Simulation summary

Calculations on Lu2Mo4O15 (P21/c) (start: r²SCAN) with GW (G₀W₀@r²SCAN) yield a calculated bandgap of 5.9 eV.

With r²SCAN+U, we obtain for the (2-1-16) surface of Mg2FeAlTi2(PO4)6 (R3) (remark: may be polar) a surface energy of 0.9 J/m².

Calculations on AcTaO4 (Cmc21) with HSE yield a calculated bandgap of 4.8 eV.

Calculations on the (-111) La5Mn5O16 surface (P1, No. 1) with r²SCAN yield a surface energy of 1.3 J/m².

Calculations on CuNb2Te4 (Pm) with r²SCAN+rVV10 yield a γ (most stable face and termination) of 0.66 J/m².

Calculations on indium on the selenium site in epsilon-indium monoselenide with the study of a defect (r²SCAN+rVV10, against HSE06's band edges) yield a formation energy of the defect with the Fermi level at mid-gap, under growth conditions that favour it of 1.85 eV.

Calculations on BaZnSbF (P4/nmm) with r²SCAN+rVV10 yield a ΔE_f of -2.0 eV per atom.

Calculations on Ti5Ir (Cmmm, No. 65) with r²SCAN, harmonic yield a min. optical phonon freq. at Γ (DFT-r2SCAN, neg. if imag.) of 101 1/cm, a highest q = 0 phonon frequency from the analytic part of the r2SCAN dynamical matrix of 277 1/cm, a lowest wavenumber of the cell-doubling phonons calculated with r2SCAN (negative if imaginary) of 20 1/cm, a frequency of the leading phonon instability in r²SCAN (negative, 0 if no mode is unstable) of 0 1/cm, a maximum phonon wavenumber at the r2SCAN level of 291 1/cm and a r²SCAN mean phonon frequency of 174 1/cm.

Calculations on Cu7Ag (Pmmm) with r²SCAN yield a shear modulus G of 46 GPa and a Young's modulus E of 126 GPa.

With r²SCAN+U, we obtain for pyrochlore iron(III) fluoride a highest magnetic moment on any atom of 4.10 Bohr magnetons, a saturation magnetization of 0.00 T and an energy gain of the FM state over the most stable alternative spin configuration of -84 meV per magnetic atom. In experiments on FeF3 (Fd-3m), the ordered moment is 3.32 μB (pyrochlore, for Fe, neutron diffraction). In experiments on FeF3 (R-3c), the saturation magnetisation is 0.00402 T (300 K, weak ferromagnetic moment).

Calculations on a boron dopant on a phosphorus site in ZnIn2SnP4 (I-42m, No. 121) with r²SCAN, against HSE06's band edges yield an acceptor ionisation energy (E_A − E_V) of 0.48 eV, a deepest defect level measured from the nearest band edge of 0.61 eV, a photon energy ħω_max at the maximum of the defect emission band of 0.65 eV and a classical capture barrier of 0.55 eV.

Calculations on the (010) face of TbTaO4 (terbium tantalate) (C2/c, No. 15) with r²SCAN (remark: 4f levels left out) yield a VBM depth below vacuum of 7.8 eV.

Calculations on the (01-12) Sc8MgTi9B36 surface (R-3m, No. 166) with r²SCAN yield a work function of 4.0 eV.

Calculations on the (105) α-ThSi2-type calcium disilicide surface with r²SCAN yield a work function of 4.0 eV.

Calculations on the (111) CaYF5 surface (C2/c, No. 15) with r²SCAN yield a surface energy of 0.6 J/m².

With DFT-LDA, we obtain for Y2C (diyttrium carbide) (R-3m, No. 166) a ΔE_f of -0.3 eV per atom.

Calculations on La5Te4I (R-3m, No. 166) with r²SCAN+rVV10 yield a ΔE_f of -1.7 eV per atom.

Calculations on the (110) La3AlO6 surface (Cmc2_1, No. 36) with band alignment in G0W0 (on r²SCAN's bands) yield a G0W0 ionization potential of 6.12 eV and an EA (G0W0, most stable surface) of -0.75 eV.

Calculations on the (101) Ti5Ru6Al surface (Immm, No. 71) with r²SCAN yield a surface energy of 3.0 J/m².

Calculations on Ag2MgSnS4 (Pc) with r²SCAN+rVV10 yield a ΔE_f of -0.7 eV per atom.

Calculations on Er2FeCo2 (Cmce) with r²SCAN (remark: 4f moments left out) yield a highest magnetic moment on any atom of 2.51 Bohr magnetons, a saturation magnetization of 0.00 T, a spin polarization ratio at the Fermi energy (absolute value) of 0.00 % and an energy gain of the FM state over the most stable alternative spin configuration of -32 meV per magnetic atom.

With r²SCAN, we obtain for Li2FeGaO4 (Pc, No. 7) a highest magnetic moment on any atom of 3.60 Bohr magnetons, a saturation magnetization of 0.00 T and an energy gain of the FM state over the most stable alternative spin configuration of -204 meV per magnetic atom.

Calculations on NaAl(CO3)F2 (Imma) with r²SCAN yield a calculated bandgap of 5.7 eV.

Calculations on BeNi7C32O32 (R3, No. 146) with r²SCAN yield an ε_∞ (r2SCAN) of 2.64.

With r²SCAN, we obtain for the (10-10) surface of Y2InS (P63/mmc) a r2SCAN molecular adsorption energy of NH3 of -0.96 eV.

With r²SCAN, we obtain for Ca2CoIrO6 (P2_1/c, No. 14) a net spin moment of 0.0 μ_B/atom.

With r²SCAN, we obtain for MgV2Ru3 (P-3m1) a ΔE_f of -0.3 eV per atom.

With vdW-DF3-opt2, we obtain for rhombohedral lanthanum oxyfluoride (R-3m, No. 166) a net spin moment of 0.0 μ_B/atom.

With r²SCAN+D4, we obtain for a neutral tellurium vacancy in Bi2SbTe3 (P-3m1, No. 164) a vacancy-induced change in total magnetic moment of 0.00 Bohr magnetons.

Calculations on PbGeSe2 (Pmc21) with optB86b-vdW yield an average volume per atom of 27 Å³/atom.

Calculations on La5BiTe4 (I4/mmm, No. 139) with r²SCAN+rVV10 yield a ΔE_f of -1.7 eV per atom.

With r²SCAN, we obtain for HfZrN (P3m1, No. 156) a ρ_calc of 9.85 g/cc, a ΔE vs. competing phases of 21 meV per atom, a cohesion energy of 6.99 eV per atom and a Fermi-level density of states of 0.86 per eV per atom.